Computed values

Crystal, Symmetry, Case, Method, Result
HfPt2NiSi4, Pm, "Pt-site Au (9-fold site), 1-in-8 replacement", r²SCAN, energy of substitution 1.6 eV
SrIrGaO6, P312, "Ga-site Zn, 1-in-6 replacement", PBEsol, "near-Fermi-level density of states (DOS, window half-width ≈ 0.4 eV) 0.620 states/eV per atom"